DFT results

When Cu2WO6 [P21] is calculated with DFT-r2SCAN, the mass per unit volume is 6.67 g/cm^3, the decomposition energy (negative if stable) is 51 meV per atom and the cohesive energy is 4.97 eV per atom.
We ran r²SCAN+rVV10 on ZnGaPO [P2_1, monoclinic] and found that its mass per unit volume is 4.75 g/cm^3 and its cohesive energy is 3.77 eV per atom.
When CuGa3O6 [P2/m] is calculated with DFT-r2SCAN, the mass per unit volume is 5.86 g/cm^3, the decomposition energy (negative if stable) is 51 meV per atom, the cohesive energy is 4.62 eV per atom and the density of states at the Fermi level is 0.06 per eV per atom.
In the lab, Ga2O3 (C2/m) shows a cohesive energy of 4.94 eV per atom (heats of formation). In the lab, Ga2O3 (alpha, R-3c) shows a density of 6.44 g/cm³. We ran DFT-r2SCAN on Ga2O3 [C2/c] and found that its mass per unit volume is 5.94 g/cm^3 and its cohesive energy is 4.92 eV per atom.
When SrYSnSb3 [P-3m1, trigonal] is calculated with DFT-r2SCAN, the mass per unit volume is 5.73 g/cm^3, the decomposition energy (negative if stable) is 101 meV per atom, the cohesive energy is 3.58 eV per atom and the density of states at the Fermi level is 0.39 per eV per atom.
When Sc2InN3 [P-3m1] is calculated with DFT-r2SCAN, the mass per unit volume is 5.79 g/cm^3, the decomposition energy (negative if stable) is 84 meV per atom and the cohesive energy is 5.54 eV per atom.
When Li5BiO [P2_1/c, monoclinic] is calculated with DFT-r2SCAN, the mass per unit volume is 4.03 g/cm^3, the decomposition energy (negative if stable) is 19 meV per atom and the cohesive energy is 3.05 eV per atom.
When MnReF6 [R-3, rhombohedral] is calculated with r²SCAN+U, the mass per unit volume is 5.20 g/cm^3.
We ran DFT-r2SCAN on SrPtAs2O5 [Cm, monoclinic] and found that its mass per unit volume is 5.84 g/cm^3, its decomposition energy (negative if stable) is 76 meV per atom and its cohesive energy is 4.73 eV per atom.
We ran DFT-r2SCAN on Ru7C [R-3m, rhombohedral] and found that its mass per unit volume is 11.77 g/cm^3, its decomposition energy (negative if stable) is 90 meV per atom, its cohesive energy is 6.37 eV per atom and its density of states at the Fermi level is 0.69 per eV per atom.
We ran DFT-r2SCAN on Ti3(CN2)4 [P6_3/mmc, hexagonal] and found that its mass per unit volume is 3.03 g/cm^3, its decomposition energy (negative if stable) is 296 meV per atom, its cohesive energy is 6.03 eV per atom and its density of states at the Fermi level is 0.15 per eV per atom.
We ran DFT-r2SCAN on NaRuO3 [R-3c, rhombohedral] and found that its mass per unit volume is 5.31 g/cm^3, its decomposition energy (negative if stable) is 40 meV per atom and its cohesive energy is 4.55 eV per atom.
We ran DFT-r2SCAN on TiMn2C [P4/nmm, tetragonal] and found that its mass per unit volume is 5.83 g/cm^3, its decomposition energy (negative if stable) is 16 meV per atom, its cohesive energy is 5.16 eV per atom and its density of states at the Fermi level is 0.40 per eV per atom.
We ran DFT-r2SCAN on GdAlO2 [P4/mmm] and found that its mass per unit volume is 7.16 g/cm^3, its decomposition energy (negative if stable) is 149 meV per atom, its cohesive energy is 6.27 eV per atom and its density of states at the Fermi level is 0.18 per eV per atom.
When Ra2RhO5 [Pnma] is calculated with DFT-r2SCAN, the mass per unit volume is 8.30 g/cm^3, the decomposition energy (negative if stable) is 25 meV per atom and the cohesive energy is 4.67 eV per atom.
We ran DFT-r2SCAN on ZrFe2Ge2 [I4/mmm, tetragonal] and found that its mass per unit volume is 7.51 g/cm^3, its decomposition energy (negative if stable) is 50 meV per atom, its cohesive energy is 4.91 eV per atom and its density of states at the Fermi level is 0.28 per eV per atom.